HSE06 run on PbO2 (space group C2/m), (110) facet, 8.8 Å film finished: theoretical band gap = 1.41 eV [measured: bulk PbO2 (β, P42/mnm): optical gap 1.7 eV]
HSE06 run on Pd6TiSc (space group P4/mmm), neutral Pd vacancy (next to 8 Pd and 4 Ti), 32-atom cell (remark: doubtful) finished: density of states within about 0.4 eV of the Fermi level = 0.247 states/eV per atom
MACE-MPA-0 (machine-learned potential) run on InZn3Ca2 (space group Cm), (010) facet, 6.8 Å film finished: surface energy = 0.77 J/m2
HSE06 run on AlB2-type ScB2 (space group P6/mmm), Ga substituting for B, 1 in 16 finished: density of states within about 0.4 eV of the Fermi level = 0.236 states/eV per atom